According to DFT (PBEsol), an ultrathin sheet of B2NP (with the lattice vectors of B2NAs) has a lowest optical-branch frequency at the BZ center (negative for an imaginary mode) of 206.4 1/cm.

At the PBEsol+D3(BJ) level, In6AlAs7 (R3m) (remark: doubtful: it includes the strain energy of another functional's geometry) shows a formation energy of -0.16 eV atom⁻¹.

At the DFT (PBEsol) level, Mg4CuPdGe2 (P-6m2) shows a mean atomic volume of 17.6 A^3/atom.

At the rev-vdW-DF2 level, Cu2CdSnO4 (C2) shows a max. atomic spin moment ms of 0.418 μ_B.

According to r2SCAN meta-GGA, SrBiPO6 (P312) has a calculated direct gap Eg,dir of 2.056 eV.

At the MGGAC level, Cs3SO4F (P-43m) (remark: doubtful) shows a hole eff. mass (directional harmonic avg.) of 3.459 m0.

According to PET-OMAD-S (machine-learned potential), Sn3Si5 (Pmm2) has a ΘD (elastic) of 301.1 K.

According to r2SCAN meta-GGA, YTiCu6 (Pmm2) has a mean atomic volume of 14.3 A^3/atom.

According to MS0, AuCd-type MoPt (+1% uniaxial deformation along [100]) has an electronic density of states near the Fermi level (within about 0.2 eV) of 0.611 states/eV per atom, a ⟨vF⟩ of 4.187 10⁵ m/s, an energy difference ΔE with respect to the unstrained lattice of 2.494 meV/atom and an applied uniaxial stress (σ > 0 for tension) of 5.361 GPa.

According to MS1, Y2TaNbSi2 (P-4m2) has an electronic density of states near the Fermi level (within about 0.2 eV) of 0.991 states/eV per atom.

According to r2SCAN meta-GGA, In4GaN4Bi (R3m) has a mass per unit volume of 6.965 g/cm3, a ⟨dNN⟩ of 2.190 Å, a unit-cell edge length a of 3.504 Å, a lattice parameter c of 53.41 Å and an average of the 4 shortest interatomic distances from the N site of 2.149 Å.

At the SevenNet-0 (machine-learned potential) level, VMo3 (Fm-3m) (under 5 GPa pressure) shows a polycrystalline longitudinal sound velocity of 5.769 km s⁻¹, a polycrystalline transverse sound velocity of 1.577 km s⁻¹ and a ΘD (elastic) of 217.3 K.

At the DFT-LDA level, a sheet of HfSn2S6 (+4.8% biaxial strain in its plane) shows an electron effective mass of 0.82 m0.

At the PET-OMAD-S (machine-learned potential) level, Cd2TaN3 (C2/m) (uniaxial strain ∥ [100]: +2.4%, transverse dimensions constant) shows an energy difference ΔE with respect to the unstrained lattice of 6.463 meV/atom and an applied uniaxial stress (σ > 0 for tension) of 6.804 GPa.

At the DFT (PBEsol) level, CsRbLi2SSe (Amm2) shows a formation energy of -1.00 eV atom⁻¹.

At the r2SCAN meta-GGA level, Mg4SnO5 (I4) shows a hole eff. mass (directional harmonic avg.) of 1.117 m0.

At the HSE06 hybrid DFT level, CuPN2 (I-42d) (+2.4% biaxial strain in the (001) plane, other dimensions held) shows a calculated direct gap Eg,dir of 3.839 eV, a median ħω of optical transitions of 9.800 eV, an energy difference ΔE with respect to the unstrained lattice of 13.71 meV/atom and a half-trace of the in-plane stress tensor (compression negative) of 9.468 GPa.

According to DFT (PBEsol), Hf3Co2NiSi3 (P3m1) has a formation energy of -0.51 eV atom⁻¹.

At the DFT (PBEsol) level, MnAg3Zn4 (P4/mmm) shows a unit-cell edge length a of 2.809 Å, a lattice parameter c of 14.79 Å, a mass per unit volume of 9.107 g/cm3 and a ⟨dNN⟩ of 2.690 Å.

According to SevenNet-0 (machine-learned potential), Ti3Cu2In3 (P-62m) has an elastic constant C44 of 23.34 GPa, a polycrystalline Poisson's ratio ν (Hill average) of 0.400, a polycrystalline longitudinal sound velocity of 4.122 km s⁻¹, a polycrystalline transverse sound velocity of 1.681 km s⁻¹ and a ΘD (elastic) of 217.2 K.

At the r2SCAN meta-GGA level, Cd3HgSe4 (R3m) shows a mean atomic volume of 29.1 A^3/atom.

According to DFT (PBEsol), IrRhZnAl (P-43m) has a formation energy of -0.68 eV atom⁻¹.

According to HSE06 hybrid DFT, Cs2NaInCl6 (Fm-3m) (remark: doubtful) has a hole eff. mass (directional harmonic avg.) of 1.743 m0.

According to LAK, Nb3Au2 (I4/mmm) (-3% uniaxial deformation along [001]) has an electronic density of states near the Fermi level (within about 0.2 eV) of 0.603 states/eV per atom.